B<sub>3</sub>As<sub>2</sub>Sb in P-4m2 (lattice parameters set to B<sub>3</sub>P<sub>2</sub>Sb values) was studied in DFT-PBEsol, where its theoretical smallest direct gap equals 0.441 eV. Within HSE03, Zr<sub>2</sub>AuCu in Cmmm is found to have a theoretical electronic band gap of 0.0 eV. Within DFT-r2SCAN, TiNbZr<sub>4</sub>Zn<sub>6</sub> in I4/mmm is found to have a ΔH<sub>f</sub> of -0.2 eV/atom. Within DFT-PBEsol, AuAlS<sub>2</sub> in P3m1 is found to have a mean atomic volume of 18 Å3/atom. B<sub>3</sub>N<sub>2</sub>As in C222 was studied in DFT-PBEsol, where its mean atomic volume equals 8 Å3/atom. Within GFN1-xTB (tight binding), VCo<sub>3</sub>Si<sub>4</sub> in R3 (remark: without LO-TO splitting) is found to have a highest phonon wavenumber at q = 0 (without LO–TO splitting) of 433 cm-1. LaAlCl<sub>6</sub> in Fm-3m was studied in PBEsol+SOC, where its Hill shear modulus equals 16.42 GPa, its isotropic Young's modulus in the Voigt–Reuss–Hill (VRH) scheme equals 43.53 GPa, its c<sub>11</sub> equals 101.9 GPa, its c<sub>12</sub> equals 11.51 GPa and its c<sub>44</sub> equals 7.00 GPa. Within DFT-HSE06, LaAlH<sub>6</sub> in Fm-3m is found to have a mean atomic volume of 16 Å3/atom. Within MACE-MPA-0 (machine-learned potential), Cs<sub>3</sub>Rb<sub>3</sub>Cl<sub>2</sub>Br<sub>4</sub> in C2 is found to have a Hill shear modulus of 5.89 GPa, an isotropic Young's modulus in the Voigt–Reuss–Hill (VRH) scheme of 15.24 GPa, a highest Γ-point phonon frequency of the simulation cell of 107.0 cm-1, an alloy formation enthalpy from the Immm parent compounds Cs<sub>3</sub>ClBr<sub>2</sub> and Rb<sub>3</sub>ClBr<sub>2</sub> of 4.714 meV per atom, a ν<sub>VRH</sub> of 0.293 and a longitudinal sound velocity v<sub>l</sub> (polycrystalline) of 2.480 km/s. Within SOGGA11, HfTiNbPd in P4mm is found to have a mean atomic volume of 18 Å3/atom. Within DFT (LDA), AgAlCl3Br in P1 is found to have an incompressibility of 16 GPa. Within DD-r2SCANH, K2CaCdSb2 in P-4m2 (+2.4% uniaxial strain along [100], other dimensions held) is found to have a theoretical electronic band gap of 1.6 eV. Within HISS, Sr<sub>4</sub>GeTeI<sub>2</sub> in P2/m (uniaxial strain ε = +3% along [100]) is found to have a theoretical smallest direct gap of 0.762 eV, an E<sub>strain</sub> of 4.135 meV per atom and a uniaxial stress (+ tensile, − compressive) of 1.119 GPa. Within DFT-HSE06, BaSrPdAg in Amm2 (-2% (001) biaxial strain) is found to have a mean atomic volume of 31 Å3/atom. Within PET-MAD-S 1.6 (machine-learned potential), In<sub>2</sub>GaAlSb<sub>3</sub>As in P1 (+2% (001) biaxial strain) (remark: without LO-TO splitting) is found to have a highest phonon wavenumber at q = 0 (without LO–TO splitting) of 316 cm-1. Within DFT-PBEsol, rhombohedral indium oxide (-1.5% (11-20) biaxial strain) is found to have a min. optical phonon freq. at Γ (imag. as negative) of 123.7 cm-1. MgIn<sub>2</sub>ZnF<sub>6</sub> in Fm-3m was studied in DFT-HSE06, where its theoretical electronic band gap equals 3.7 eV. Within PET-OMAD-S (machine-learned potential), sphalerite zinc telluride (shear strain of +2.25% between the [110] and [001] directions) is found to have an E<sub>strain</sub> of 1.363 meV per atom and a stress in shear of 0.703 GPa. LaLuScAg<sub>3</sub> in I4/mmm was studied in DFT-PBEsol, where its ΔH<sub>f</sub> equals -0.3 eV/atom. Ni<sub>2</sub>Ge<sub>3</sub>O<sub>8</sub> in C2/m was studied in SOGGA (remark: doubtful), where its directionally averaged hole effective mass (harmonic mean) equals 1.973 mₑ. Within DFT-r2SCAN, B2Ga2Al3As7 in R3m is found to have a ΔH<sub>f</sub> of -0.2 eV/atom. Within PBEsol+D3, InO (indium monoxide) in I4/mmm is found to have a mean atomic volume of 18 Å3/atom. Al<sub>2</sub>Ga<sub>2</sub>As<sub>3</sub>Sb in Amm2 was studied in DFT-PBEsol, where its electron effective mass equals 0.06 mₑ. Ga<sub>3</sub>Al<sub>2</sub>N<sub>4</sub>As in R3m was studied in DFT (LDA) (remark: doubtful: it includes the strain energy of another functional's geometry), where its ΔH<sub>f</sub> equals -0.9 eV/atom.